Computed values

Crystal  System  Theory  Remark  Stable charge across the gap of amorphous InGaZnO4 [e]
an O vacancy near the interface of amorphous SiO2 on amorphous InGaZnO4 (model 2)  1.8 Å into the amorphous SiO2 from interface 2  HSE06  one site in one model; shallow levels aren't counted  2
an O vacancy near the interface of amorphous Al2O3 on amorphous InGaZnO4  1.4 Å into the amorphous Al2O3 from interface 2, at a site bonded to 3 Al  HSE06  one site in one model; shallow levels aren't counted; a nearby site is lower; a lower state of another sort isn't counted; a lower structure may be missing  2